Simulation summary

Bi3SbTe6 in #166 by r2SCAN+rVV10 → conduction-band effective mass 0.17 m0
C15H26Br2N2Zn in #1 by r2SCAN+rVV10 → conduction-band effective mass 1.40 m0
Li4Y3PuSe8 in R-3m by r2SCAN → conduction-band effective mass 9.60 m0
KNaSrCl4 in Imma by r2SCAN+rVV10 → conduction-band effective mass 0.50 m0
CaF6Nb in #5 by r2SCAN → conduction-band effective mass 29.00 m0
FHKRb in #160 by r2SCAN → conduction-band effective mass 0.56 m0
S4SbU in #10 by r2SCAN+rVV10 → conduction-band effective mass 9.10 m0
AmBa2S6 in #137 by r2SCAN+rVV10 → conduction-band effective mass 4.60 m0
K4RaH6 in Cmcm by r2SCAN → conduction-band effective mass 0.61 m0
Ag2CmO4 in C2/c by r2SCAN → conduction-band effective mass 1.40 m0
FO5PbSeV in #61 by r2SCAN → conduction-band effective mass 49.00 m0
C26H24MnN6O2S2 in P-1 by r2SCAN+rVV10 → conduction-band effective mass 5.70 m0
Cs3O6Se2Tl in #164 by r2SCAN → conduction-band effective mass 0.73 m0
LiGeCl3 in R3m by r2SCAN+rVV10 → conduction-band effective mass 1.00 m0
Mn3NiO8 in #166 by r2SCAN+U+rVV10 → conduction-band effective mass 1.20 m0
skutterudite Co2Ge3Te3 in #148 by r2SCAN → conduction-band effective mass 1.60 m0